DFT results

Within r2SCAN meta-GGA, CuAg5Zn2 (space group Amm2) is found to have a mean Bader charge (Cu) of 0.04 e, a mean Bader charge (Ag) of -0.14 e and a mean Bader charge (Zn) of 0.33 e. Within r2SCAN meta-GGA, monoclinic Ba$_{4}$SrIr$_{3}$O$_{12}$ (space group C2/m, No. 12) is found to have a mean Bader basin volume (Ba) of 23.8 Å³, a mean Bader basin volume (Sr) of 15.1 Å³, a mean Bader basin volume (Ir) of 11.3 Å³ and a mean Bader basin volume (O) of 13.6 Å³.